Simulation summary

compound  symmetry  case  theory  remark  result
InGaMgO₄  R3m  -  DFT-LDA  -  lattice constant a 3.308 Å; lattice constant c 25.01 Å; density 5.734 g/cm³; mean distance to the nearest neighbour 1.967 Å; shortest distance between two atoms 1.911 Å
r-boron nitride  R3m  -  rev-vdW-DF2  -  hole mass (harmonic mean over directions) 0.925 m_e
C14 Laves phase TiFe₂  P6₃/mmc  -  DFT-LDA  -  magnetic moment 0.3 μB/atom
KFe2S3  Cmcm  (110) surface, 20.0 Å film  DFT-LDA  doubtful: it includes the strain energy of another functional's geometry  surface energy 0.3 J/m2
TiSnO₄ (100) surface  I4̄m2  7.7 Å thin film  GGA-PBEsol  -  mean distance to the nearest neighbour 1.916 Å; distance between the film's outermost nuclei 6.526 Å; shortest distance between two atoms 1.768 Å
ordered GaSb₀.₇₅P₀.₂₅  P4̄3m  Cd incorporated on the Ga sublattice (CdGa), on 1 of 16 sublattice sites  GGA-PBEsol  -  density of states within about 0.4 eV of the Fermi level 0.195 states/eV per atom
ordered Ta₀.₅Nb₀.₅N  -  (101̄0) slab, ca. 10 Å thick  GGA-PBE  -  density of states within about 0.2 eV of the Fermi level 0.407 states/eV per atom
delafossite silver chromite  R3̄m  Pb incorporated on the Ag sublattice (PbAg), on 1 of 7 sublattice sites  GGA-PBEsol  not the ground state; doubtful: the moment doesn't fit the electron count, so bands are partly filled on this k-mesh  net spin moment of the cell 19.74 μB; largest spin moment on one atom 2.324 μB
BaCd₂Sb₂  -  (101̄1) slab, roughly 7 angstroms thick, using the ordered phase's crystallographic axes  GGA-PBEsol  -  calculated band gap 0.6 eV
NiAs-type chromium monotelluride (101̄0) surface  P6₃/mmc  14.3 Å thin film  GGA-PBE  -  mean distance to the nearest neighbour 2.837 Å; distance between the film's outermost nuclei 13.16 Å; shortest distance between two atoms 2.829 Å
ordered In₀.₂₅Ga₀.₇₅S  P3m1  neutral In vacancy (VIn), cell size N_atoms = 32  DFT-LDA  doubtful: the moment doesn't fit the electron count, so bands are partly filled on this k-mesh  calculated gap between filled and empty levels 0.000 eV
ordered GaTe₀.₂₅Se₀.₂₅S₀.₅  P3m1  neutral antisite Te on the S sublattice (TeS) (site 1 of 2), cell size N_atoms = 32  PBE+D3(BJ)  -  mean outward shift of the defect site's first shell of neighbours 0.101 Å; largest shift of a host atom 0.106 Å
α-lithium gallate (112̄0) surface  R3̄m  7.3 Å thin film  GGA-PBEsol  -  electron affinity 3.4 eV
Y₂ScAlO₆  P6̄m2  neutral H interstitial defect (Hᵢ), cell size N_atoms = 30  GGA-PBEsol  -  net spin moment of the cell 1 μB
SrHf₅ (110) surface  P2/m  11.1 Å thin film  r²SCAN  -  density of states within about 0.2 eV of the Fermi level 1.197 states/eV per atom
ordered In₀.₂₅Ga₀.₇₅Se₀.₇₅S₀.₂₅  P3m1  neutral Se vacancy (VSe) (site 3 of 3), cell size N_atoms = 32  PBE+D3(BJ)  -  mean outward shift of the defect site's first shell of neighbours -0.181 Å; largest shift of a host atom 0.185 Å